Computed values

In3Sn10Bi3 (space group P-62m) was studied in Meep, on r2SCAN+rVV10, where its wire-grid extinction ratio at 193 nm equals 1.9 dB and its wire-grid transmittance at 193 nm equals 30 %.
Within Meep, on r2SCAN+rVV10 with the gap of HSE06, V2MgO5 (space group Cmcm) is found to have a wire-grid extinction ratio at 193 nm of 2.1 dB and a wire-grid transmittance at 193 nm of 85 %.
CuI2O6 (space group P2_1) was studied in Meep, on r2SCAN+U with the gap of HSE06, where its wire-grid extinction ratio at 193 nm equals 34.6 dB and its wire-grid transmittance at 193 nm equals 27 %.
Within Meep, on r2SCAN with the gap of HSE06, AlK2HF4 (space group P4/mmm) is found to have a wire-grid extinction ratio at 193 nm of 0.0 dB and a wire-grid transmittance at 193 nm of 97 %.
Within Meep, on r2SCAN, Re2SrBa3O9 (space group P-3m1) is found to have a wire-grid extinction ratio at 193 nm of 8.6 dB and a wire-grid transmittance at 193 nm of 58 %.
Within Meep, on r2SCAN, ZnTi4N2 (space group P6_3/mmc) is found to have a wire-grid extinction ratio at 193 nm of 20.0 dB and a wire-grid transmittance at 193 nm of 30 %.
Within Meep, on r2SCAN with the gap of HSE06, ordered MgTe0.25Se0.75 (space group Pmn2_1) is found to have a wire-grid extinction ratio at 193 nm of 29.2 dB and a wire-grid transmittance at 193 nm of 27 %.
IrP2 (space group P2_1/c) was studied in Meep, on r2SCAN+U+rVV10 with the gap of HSE06, where its wire-grid extinction ratio at 193 nm equals 26.0 dB and its wire-grid transmittance at 193 nm equals 35 %.
Within Meep, on r2SCAN+rVV10, LaC (space group I4/mmm) is found to have a wire-grid extinction ratio at 193 nm of 28.9 dB and a wire-grid transmittance at 193 nm of 28 %.
Within Meep, on r2SCAN+U with the gap of HSE06, α-MnMoO4 (space group C2/m) (gap: HSE06, wavelength: 193, period: 100, width: 30, height: 150) is found to have a wire-grid extinction ratio at 193 nm of 38.8 dB and a wire-grid transmittance at 193 nm of 27 %.
GaLaBaO4 (space group P2_12_12_1) was studied in Meep, on r2SCAN with the gap of HSE06, where its wire-grid extinction ratio at 193 nm equals 8.6 dB and its wire-grid transmittance at 193 nm equals 41 %.
Within an index that was given by hand, SbTeSe4 (space group P-1) (gap: HSE06, wavelength: 193, period: 100, width: 30, height: 150) (remark: with an index that was given by hand) is found to have a wire-grid extinction ratio at 193 nm of 16.3 dB, a wire-grid transmittance at 193 nm of 28 %, a film's refractive index n at 193 nm of 1.37 and a film's extinction coefficient k at 193 nm of 1.97.
SnAu4Ag5 (space group P-1) was studied in Meep, on r2SCAN, where its wire-grid extinction ratio at 193 nm equals 12.6 dB and its wire-grid transmittance at 193 nm equals 24 %.
Al2La2Ge3 (space group C2/m) was studied in Meep, on r2SCAN+rVV10, where its wire-grid extinction ratio at 193 nm equals 14.1 dB and its wire-grid transmittance at 193 nm equals 31 %.
Ni15Mn2Y2 (space group R-3m) (gap: HSE06, wavelength: 193, period: 100, width: 30, height: 150) was studied in an index that was given by hand (remark: with an index that was given by hand), where its wire-grid extinction ratio at 193 nm equals 13.9 dB, its wire-grid transmittance at 193 nm equals 26 %, its film's refractive index n at 193 nm equals 1.25 and its film's extinction coefficient k at 193 nm equals 1.75.
Co6Si2B (space group P-62m) was studied in Meep, on r2SCAN, where its wire-grid extinction ratio at 193 nm equals 27.7 dB and its wire-grid transmittance at 193 nm equals 28 %.
Ga2Si (space group I4_1/amd) was studied in Meep, on r2SCAN, where its wire-grid extinction ratio at 193 nm equals 2.6 dB and its wire-grid transmittance at 193 nm equals 20 %.
Within Meep, on r2SCAN+rVV10, BiSnPd2 (space group Pmmn) is found to have a wire-grid extinction ratio at 193 nm of 13.8 dB and a wire-grid transmittance at 193 nm of 26 %.
HfV2O6 (space group C2/m) was studied in Meep, on r2SCAN+U with the gap of HSE06, where its wire-grid extinction ratio at 193 nm equals 29.6 dB and its wire-grid transmittance at 193 nm equals 22 %.
Within Meep, on r2SCAN with the gap of HSE06, Ti3Sr2O8 (space group C2/m) is found to have a wire-grid extinction ratio at 193 nm of 29.4 dB and a wire-grid transmittance at 193 nm of 31 %.
Within Meep, on r2SCAN, Mg2TiO5B (space group Pbam) (gap: own, wavelength: 193, period: 100, width: 30, height: 150) is found to have a wire-grid extinction ratio at 193 nm of 10.4 dB and a wire-grid transmittance at 193 nm of 54 %.
MnAg2GeTe4 (space group I-42m) was studied in Meep, on r2SCAN with the gap of HSE06, where its wire-grid extinction ratio at 193 nm equals 22.5 dB and its wire-grid transmittance at 193 nm equals 29 %.
Within Meep, on r2SCAN with the gap of HSE06, zircon-type VGdO4 is found to have a wire-grid extinction ratio at 193 nm of 28.9 dB and a wire-grid transmittance at 193 nm of 30 %.
Within an index that was given by hand, Zn2CaLi4 (space group R-3m) (gap: HSE06, wavelength: 193, period: 100, width: 30, height: 150) (remark: with an index that was given by hand) is found to have a wire-grid extinction ratio at 193 nm of -4.9 dB, a wire-grid transmittance at 193 nm of 7 %, a film's refractive index n at 193 nm of 0.53 and a film's extinction coefficient k at 193 nm of 1.05.